crystal & space group & case & theory & total energy per atom referenced to zero strain [meV/atom] & average in-plane stress (σ_xx + σ_yy)/2 (tensile > 0) [GPa] \\
\hline
Mg2 O3 Zn1 & P-3m1 & -2.4% biaxial strain in the (0001) plane & DFT-LDA & 13.60 & -10.21 \\